First-principles data

| crystal | space group | case | method | remark | length of the most stretched Ru–Si bond at 25% tensile strain [Å] | length of the most stretched Ru–Si bond at 27.5% tensile strain [Å] | length of the most stretched Ru–Si bond at 30% tensile strain [Å] | length of the most stretched Ru–Si bond at 32.5% tensile strain [Å] |
|---|---|---|---|---|---|---|---|---|
| cubic RuSi | Pm-3m | pulled along [111] under a steady isostatic pressure of 4 GPa, otherwise free to deform, stress and strain zeroed after pressurization | r2SCAN | past the first instability in r2SCAN | 3.139 | 3.202 | 3.265 | 3.327 |